First-principles data

rev-vdW-DF2//r²SCAN+rVV10 predicts that tricarbonyl(cycloheptatriene)molybdenum adsorbed on a full inhibitor layer of bis(dimethylamino)dimethylsilane (bound by SiMe2(NMe2)2 → SiC6H17N2* + ½ H2; 2.0 per nm²) on bare Mo(110) slab (surface cell area 1.54 nm²) (remark: not checked against measurements; it binds more strongly between the inhibitors) has an adsorption energy for molecular (undissociated) adsorption, negative if favourable of -0.59 eV.
HSE06-D3(BJ)//r²SCAN+rVV10 gives MoCl5 adsorbed on a full inhibitor layer of butylphosphonic acid (bound by BuPO3H2 + OH* → PC4H10O3* + H2O; 3.4 per nm²), less one molecule per cell, on amorphous SiO2 with 4.1 OH per nm² (1.45 nm² cell) (remark: not checked against measurements; one patch of a glass that a learned potential made; the slab has a lower form) an adsorption energy for molecular (undissociated) adsorption, negative if favourable of -1.83 eV.
optB88-vdW//r²SCAN+rVV10 predicts that tetrakis(dimethylamido)hafnium adsorbed on a full inhibitor layer of acetylacetone (enol) (bound by Hacac + OH* → C5H7O2* + H2O; 3.3 per nm²), less one molecule per cell, on amorphous HfO2 with 6.7 OH/nm² (surface cell area 1.19 nm²) (remark: not checked against measurements; one patch of a glass that a learned potential made) has an adsorption energy for molecular (undissociated) adsorption, negative if favourable of -0.99 eV.
r²SCAN+rVV10 gives bis(ethylcyclopentadienyl)ruthenium adsorbed on a full inhibitor layer of butylphosphonic acid (bound by BuPO3H2 → PC4H10O3* + ½ H2; 5.4 per nm²), less one molecule per cell, on bare Cu(111) slab (surface cell area 1.48 nm²) (remark: not checked against measurements; the reference layer relaxed to a lower form) an adsorption energy for molecular (undissociated) adsorption, negative if favourable of -0.53 eV.